First-principles data

| Crystal | Symmetry | Case | Method | Remark | Result | observed |
|---|---|---|---|---|---|---|
| Li2SiO3 | Cmc21 | - | DFT (LDA) | - | direction-averaged hole mass mh (harmonic mean) 2.335 m₀ | - |
| In2 Mg5 | C2/m, monoclinic | under biaxial strain of +2% in the (100) plane | DFT-PBEsol | doubtful | strain energy per atom 3.879 meV atom⁻¹ | - |
| B2 Cr1 Fe4 Si1 | I4/mcm, tetragonal | external pressure of 5 GPa | DFT (r2SCAN) | - | net spin moment 1.07 μB/atom | - |
| potassium tantalate | Pm-3m, cubic | under biaxial strain of +1.6% in the (111) plane | DFT-PBE | - | theoretical energy gap 2.01 eV | unstrained KTaO3 (perovskite, Pm-3m): band gap 3.6 eV |
| CsV3F10 | Pmma | - | PBE+U | - | length of lattice vector a 7.955 Å; cell length b 7.402 Å; c lattice constant 6.734 Å | - |
| simple cubic germanium | - | - | DFT-PBE | - | average DOS within approximately ±0.4 eV of the Fermi level 0.485 states/eV per atom; maximum phonon frequency at Γ (simulation cell) 138.6 cm⁻¹ | - |
| ordered GaP0.2Sb0.8 | R3m, rhombohedral | - | PBE+D3 | - | average volume per atom 27.7 A^3/atom | - |
| Ga6 Se7 | P2_1/m, monoclinic | external pressure of 2 GPa | DFT-PBEsol | - | average volume per atom 20.4 A^3/atom | - |
| Mn1 Si1 Zr1 | Pnma, orthorhombic | ferromagnetic configuration | DFT-PBEsol | - | length of lattice vector a 6.533 Å; cell length b 3.648 Å; c lattice constant 7.550 Å; crystal density 6.432 g/cm³; mean nearest-neighbour (NN) spacing 2.479 Å | - |
| Hf1 O6 Pb1 Zn2 | R3, rhombohedral | - | SevenNet-0 (machine-learned potential) | - | lowest optical-branch frequency at the BZ center (negative for an imaginary mode) 59.33 cm⁻¹ | - |
| Pb1 Th1 | I4_1/amd, tetragonal | - | DFT (r2SCAN) | - | average DOS within approximately ±0.2 eV of the Fermi level 0.893 states/eV per atom; mean Fermi speed 4.057 10⁵ m/s | - |
| 4H-silicon carbide | - | initial space group P63mc | SevenNet-l3i5+D3(BJ) (machine-learned potential) | - | energy relative to the P3m1 phase 0.49 meV atom⁻¹ | - |
| Zn4SSeTe2 | Pm | at 1.5 GPa | HSE06@PBE | - | theoretical energy gap 1.72 eV | - |
| ordered NiGe0.5Si0.5 | Pmn2_1, orthorhombic | under biaxial strain of -1.5% in the (001) plane | DFT-PBE | - | average volume per atom 12.8 A^3/atom | - |
| Al2 Ga1 In1 O6 | R3, rhombohedral | under biaxial strain of -3% in the (10-10) plane | DFT-PBE | - | strain energy per atom 20.97 meV atom⁻¹; average in-plane stress (σxx + σyy)/2 (tensile > 0) -11.06 GPa | - |
| Au1 Pd4 | R-3m, rhombohedral | - | PET-OMAD-S (machine-learned potential) | - | GH 37.08 GPa; E_Hill 104.2 GPa; elastic tensor component C11 249.4 GPa; elastic tensor component C12 160.2 GPa; elastic tensor component C13 143.4 GPa; elastic tensor component C33 267.6 GPa | - |